Compound & Symmetry & Functional & Formation energy from the elements [eV atom⁻¹] \\
\hline
W2Ag & Cmmm & PBE & 0.56 \\